DFT results

- zinc-blende AlAs in F-43m, Cr on Al's site, charge -1, 4 unpaired electrons: DFT-HSE06 (remark: from a small supercell, whose images affect the defect strongly; the force constants are rough) smallest eigenvalue of the on-site force-constant matrix of Cr 6.5 eV/Å², on-site force constant of Cr along the intermediate principal axis 8.8 eV/Å², maximum principal value of the onsite force-constant tensor Φii of the chromium atom 9.2 eV/Å²